Calculations on La2Pd4GaAl3 in P-4m2 with PET-OMat-S (machine-learned potential) yield a bulk elastic modulus of 92 GPa. Calculations on Ti2Si in I4/mcm (on the lattice of Ti2Ge) with DFT (r2SCAN) yield a bulk elastic modulus of 122 GPa.